First-principles data

Within r2SCAN meta-GGA, a Zn atom (bonded to 4 O; 3.69 Å from the defect) at an O vacancy holding one H (charge -1; as H on metal; the missing O was bonded to 1 In, 1 Ga and 1 Zn; nearest metals Ga at 1.8 Å, Zn at 2.1 Å, In at 2.7 Å, In at 3.0 Å and Zn at 3.0 Å) in amorphous In-Ga-Zn oxide (In:Ga:Zn = 5:1:6) (remark: not checked against measurements; a learned potential made the glass; it may ionize in a larger cell; metals trap two of the electrons, and in HSE06 such forms are almost never as stable as charge +1; includes a lasting rearrangement of the glass; without the cell's charged background, about 0.2 eV higher per unit of positive charge; with the core hole its sign may differ) is found to have an initial-state chemical shift of the Zn 1s binding energy from its mean in the defect-free film of 0.21 eV and an initial-state ΔBE(Zn 1s) vs. the same atom without the defect of -0.01 eV.